Computed values

At the r²SCAN level, cleavage along a (111) plane decorated with H interstitials in Cu [Fm-3m] (36.17 H per nm² or 2 per primitive cell of the plane, neutral cell, cut between atomic planes 2.06 Å apart) (remark: the guests by themselves already part the crystal) shows an ideal work of separation (rigid, fully separated) of 0.108 J/m².

According to r²SCAN, cleavage along a (111) plane decorated with H interstitials in Al [Fm-3m] (4.84 H per nm² or 1 per 3 primitive cells of the plane, neutral cell, cut between atomic planes 2.30 Å apart) has an ideal work of separation (rigid, fully separated) of 1.497 J/m².